Computed values

Pt2CuGa [#139], (100)-oriented surface, thickness t = 9.9 Å
functional: r²SCAN+SOC
surface energy σ: 1.81 J/m^2

Pt3PdCoNiSi6 [#6]
functional: optB86b-vdW
remark: doubtful: it includes the strain energy of another functional's geometry
Pt3PdNi2Si6–Pt3PdCo2Si6 mixing energy (Pmm2 endmembers as reference): -17.16 meV atom⁻¹

TiRu4Ge3 [I4/mmm], (100) surface, 8.5 Å film
functional: DFT (PBEsol)
surface energy σ: 1.80 J/m^2

AlSb [#136], (100)-oriented surface, thickness t = 11.2 Å
functional: PBEsol+D3(BJ)
conduction band minimum below the vacuum level: 4.50 eV
experiment: AlSb (zincblende, F-43m): electron affinity 3.65 eV

TiPd2Sn, (110) film, about 9 Å thick
functional: DFT (PBEsol)
density of electronic states g(E) within roughly 0.2 eV on either side of the Fermi level: 0.902 states/eV per atom

PdZn3 [I4/mmm]
functional: PET-MAD-S 1.6 (machine-learned potential)
cell volume per atom: 13.9 A^3/atom

Sr2Pd3CuSb4 [P-4m2], Sn substituting for Sb (site 3 of 3), 1 in 16
functional: r²SCAN+SOC
density of electronic states g(E) within roughly 0.4 eV on either side of the Fermi level: 0.387 states/eV per atom

NiWO4 [P2/c], Pt substituting for Ni, 1 in 4
functional: DFT (r2SCAN)
remark: doubtful: it includes the strain energy of another functional's geometry
ΔE_sub: 3.79 eV